DFT results

Task: estimate the r2SCAN+D3(BJ) result for a neutral vacant Ta site (Vac_Ta) (8-fold site) in magnesium titanium tantalum oxide MgTiTa2O8 [C2] (48-site supercell, all Δμ = 0 relative to the elemental phases) (remark: doubtful).
Answer: formation energy 17.35 eV

Task: estimate the DFT-LDA result for intermetallic Ti3Fe [Pm-3n] (remark: doubtful: it includes the strain energy of another functional's geometry).
Answer: formation energy -0.09 eV per atom

Task: estimate the vdW-DF2 result for a 2D sheet of titanium telluride Ti3Te2 [I4/mmm] (1 layer thick).
Answer: density of states within about 0.2 eV of the Fermi level 1.065 states/eV per atom

Q: What does DFT-LDA give for Na2CdSiSe4 [I-42m]?
A: The electron effective mass is 0.18 electron masses.

Task: estimate the SevenNet-0 (machine-learned potential) result for a Cu-on-Au substitution (Cu_Au) in barium gold sulfide Ba2AuS3 [C2/m] (1 of 5 replaced).
Answer: substitution energy 0.01 eV

Task: estimate the SevenNet-0+D3(BJ) (machine-learned potential) result for a neutral H interstitial defect (H_i) in barium strontium aluminum oxide BaSrAl4O8 [Imm2] (28-site supercell, all Δμ = 0 relative to the elemental phases).
Answer: formation energy 1.54 eV

Task: estimate the Stillinger-Weber (force field) result for the mercury zinc sulfide HgZn2S3 [P3m1].
Answer: shear modulus (Hill average) 27.06 GPa, Young's modulus (Hill average) 73.47 GPa, elastic constant C11 128.8 GPa, elastic constant C12 66.18 GPa, elastic constant C13 64.11 GPa and elastic constant C33 126.7 GPa

Q: What does DFT (PBEsol) give for the (110) surface of Heusler DyPd2Sn (7.1 Å thin film)?
A: The surface energy is 1.00 J/m².

Q: What does PET-OMat-S (machine-learned potential) give for a Pb-on-Ag substitution (Pb_Ag) in intermetallic SrMg9Ag2 [P6/mmm] (1 of 12 replaced)?
A: The substitution energy is 0.37 eV.

Q: What does r2SCAN+rVV10 give for As substituting for O (site 3 of 3) in La3SnO3 [P-1] (1 in 12)?
A: The density of states within about 0.4 eV of the Fermi level is 0.194 states/eV per atom.

Q: What does DFT (PBEsol) give for Heusler NbCo2Al [Fm-3m] (remark: doubtful: the average over energy may be far from the value at the Fermi level itself, and can even change the other way)?
A: The spin polarisation near the Fermi level is 15.60 %.

Task: estimate the r2SCANh result for a Na-on-Ba substitution (Na_Ba) in Ruddlesden-Popper Ba2ZrO4 (1 of 10 replaced).
Answer: calculated widest gap near the Fermi level 4.235 eV, calculated gap between filled and empty levels 0.000 eV and largest spin moment on one atom 0.084 μB